Formula  Space group  System  Theory  Remark  E_form [eV]
ordered In₀.₇₅Al₀.₂₅Sb  Pm, no. 6  neutral In on the Al site (In_Al), relative to the pure elements, supercell of 32 atoms  DFT (PBEsol)  -  0.05
Co1 Ge1 Y1  P4/nmm, no. 129  neutral Y vacancy (V_Y), relative to the pure elements, supercell of 24 atoms  r2SCAN+rVV10  -  3.40
Bi1 Cu1 Sn1  F4̄3m, no. 216  neutral Bi on the Cu site (Bi_Cu), relative to the pure elements, supercell of 24 atoms  r2SCAN+rVV10  -  1.59
Cd1 Mg1 S6 Zn4  P3m1, no. 156  neutral S vacancy (V_S) (site 1 of 6), relative to the pure elements, supercell of 36 atoms  r2SCAN+D3(BJ)-ATM  -  4.29
Ba2La2CoTe2O12  R-3  neutral Co-on-La antisite, 38-atom cell, from the pure elements  r2SCAN+rVV10  doubtful: it includes the strain energy of another functional's geometry  9.54
Al1 As1 Se3  C2/m, no. 12  neutral Se vacancy (V_Se) (next to 3 Al), relative to the pure elements, supercell of 30 atoms  rVV10  -  1.62
Br5 Cs1 Sn2  Fmmm, no. 69  neutral Sn vacancy (V_Sn), relative to the pure elements, supercell of 32 atoms  r2SCAN meta-GGA  -  1.98
Hf3RhCoCuAl3  P-6  neutral Co-on-Al antisite, 27-atom cell, from the pure elements  r2SCAN meta-GGA  doubtful: the cells may be in different spin or electronic states, so their differences needn't come from the stated change  1.06
MgCd3O4  Cmmm  neutral Cd vacancy (site 1 of 2), 32-atom cell, from the pure elements  DFT-LDA  doubtful: it includes the strain energy of another functional's geometry  3.38
O3 Pm2  P3̄m1, no. 164  neutral native O interstitial (Oᵢ), promethium-rich, 30 atoms/cell  HSE06 hybrid DFT  doubtful: it includes the strain energy of another functional's geometry  7.01
Ga2 In4 S1 Se5  P3m1, no. 156  neutral Ga on the In site (Ga_In) (site 1 of 4), relative to the pure elements, supercell of 36 atoms  r2SCAN+D3(BJ)-ATM  doubtful: it includes the strain energy of another functional's geometry  -0.04
C2 Hf8 N3  C2/m, no. 12  neutral Hf vacancy (V_Hf) (next to 2 C and 2 N), relative to the pure elements, supercell of 26 atoms  SevenNet-l3i5 (machine-learned potential)  -  3.59
MgTiPdIn  P4mm  neutral Mg vacancy, 32-atom cell, from the pure elements  HSE06 hybrid DFT  doubtful: it includes the strain energy of another functional's geometry  1.30
Al6 Co1 Rh2 Ru3  Cmmm, no. 65  neutral Ru vacancy (V_Ru) (site 2 of 2), relative to the pure elements, supercell of 36 atoms  DFT (PBEsol)  doubtful  1.86
Ba3 O9 Sn1 Ti2  P3̄m1, no. 164  neutral O vacancy (V_O) (next to 2 Ti), relative to the pure elements, supercell of 30 atoms  HSE06 hybrid DFT  doubtful: it includes the strain energy of another functional's geometry  6.08
Ba1 In2 Pd1 Pt1  P4/nmm, no. 129  neutral In vacancy (V_In) (4-fold site), relative to the pure elements, supercell of 30 atoms  rev-vdW-DF2  doubtful: it includes the strain energy of another functional's geometry  1.81
Ni4 Ru1  I4/m, no. 87  neutral C in an interstitial position (Cᵢ), ruthenium-rich, 30 atoms/cell  r2SCAN meta-GGA  -  0.74
Sr4SnO6  R-3c  neutral H interstitial, 44-atom cell, from the pure elements  r2SCAN+rVV10  doubtful: it includes the strain energy of another functional's geometry  1.98
Ga5Al2As7  Imm2  neutral Ga vacancy (site 1 of 3), 28-atom cell, from the pure elements  PET-OMat-S (machine-learned potential)  -  3.08
C1 Hf2 Ru6  Fm3̄m, no. 225  neutral Ru vacancy (V_Ru), relative to the pure elements, supercell of 36 atoms  HSE06 hybrid DFT  doubtful: it includes the strain energy of another functional's geometry  2.35
S4 Se4 Sn3 Ti1  C2, no. 5  neutral Cu in an interstitial position (Cuᵢ), relative to the pure elements, supercell of 24 atoms  r2SCAN+D3(BJ)  -  -0.59
C4 Ta1 Ti4  I4/m, no. 87  neutral Ta vacancy (V_Ta), relative to the pure elements, supercell of 36 atoms  HSE06 hybrid DFT  doubtful: it includes the strain energy of another functional's geometry  4.98
Ag15 Bi1 In4  P4/mmm, no. 123  neutral In vacancy (V_In) (site 2 of 2), relative to the pure elements, supercell of 40 atoms  PET-MAD-S 1.6 (machine-learned potential)  -  1.06
Br2 Lu1 S2 Sc1  -  neutral Lu on the Sc site (Lu_Sc) in a sheet, relative to the pure elements, supercell of 36 atoms  r2SCAN meta-GGA  -  -0.42
TiNbPdZn  P4mm  neutral Zn-on-Nb antisite, 32-atom cell, from the pure elements  r2SCAN meta-GGA  -  0.03
Au1 Bi2 Y1  P4/mmm, no. 123  neutral Y on the Bi site (Y_Bi), relative to the pure elements, supercell of 32 atoms  DFT (PBEsol)  -  -1.35
TaMo3S7Te  P3m1  neutral Ta-on-Mo antisite (site 3 of 3), 36-atom cell, from the pure elements  r2SCAN+rVV10  -  -0.75
SrGa2O4  I-42d  neutral Sr interstitial, 28-atom cell, from the pure elements  DFT (PBEsol)  -  2.06
Hf1 Ir6 Si4  P6̄m2, no. 187  neutral Hf on the Ir site (Hf_Ir) (11-fold site), relative to the pure elements, supercell of 33 atoms  DFT-LDA  doubtful: it includes the strain energy of another functional's geometry  -0.12
N6 W1 Zr3  Cmc2₁, no. 36  neutral W vacancy (V_W), relative to the pure elements, supercell of 40 atoms  HSE06 hybrid DFT  doubtful: it includes the strain energy of another functional's geometry  4.54
LaPd6Bi  P4/mmm  neutral Pd vacancy (next to 4 La and 8 Pd), 32-atom cell, from the pure elements  optB88-vdW  doubtful: it includes the strain energy of another functional's geometry  1.26
Ni1 P1 V1  P6̄2m, no. 189  neutral Ni vacancy (Vac_Ni), relative to the pure elements, supercell of 27 atoms  DFT (PBEsol)  -  1.32